Computed values

| formula | case | method | remark | result |
|---|---|---|---|---|
| missing O atom near the interface of amorphous SiO₂ with amorphous InGaZnO₄, atomistic model 2 | 2.3 Å from interface 1 in a-InGaZnO₄, coordinated by 1 Ga, 1 In and 1 Zn | HISS | one site in one model; one charge is only metastable; the defect moves or rebonds away from this site; not converged with the cell's size; an unsure charge correction; a lower structure may be missing; the same calculation in HSE06 missed its lab check | thermodynamic charge-state transition energy (+2/+1) measured from the valence band top of amorphous InGaZnO₄ 5.55 eV |
| interstitial H near the interface of amorphous Al2O3 on amorphous InGaZnO4 | 1.7 Å into the amorphous InGaZnO4 from interface 1, bonded to 1 O at charge +1, bonded to 2 In at charge -1 | r2SCAN meta-GGA | one site in one model; one charge is only metastable; the glass itself may hold the carrier; its depth differs with its charge; the same calculation in HSE06 missed its lab check | thermodynamic charge-state transition energy (+1/-1) measured from the valence band top of amorphous InGaZnO₄ 2.18 eV |